Compound & Symmetry & Functional & Result \\
\hline
Ba$_2$Pt$_3$AgGe$_4$ & No. 115 & r2SCAN & distance between the nearest platinum and germanium atoms 2.57 Å; distance between the nearest silver and germanium atoms 2.64 Å; distance between the nearest barium and germanium atoms 3.39 Å \\
Na$_3$LiAg$_4$F$_8$ & No. 12 & r2SCAN & Li-site V$_{zz}$ -0.062 ×10²¹ V/m²; EFG asymmetry (Li) 0.25; Li NQCC (absolute value) 0.060 MHz; highest ν$_{NQR}$(Li) 0.030 MHz \\